Computed values

H-passivated Ge(111), one H per top Ge, with 2.4 nm⁻² O added by adsorption, removal of one surface atom as Ge(g), 1.25 nm² cell by HSE06//r²SCAN+rVV10 (remark: not checked against measurements; an upper bound) → minimum removal energy over the sites sampled, any ligands coming from the surface 5.44 eV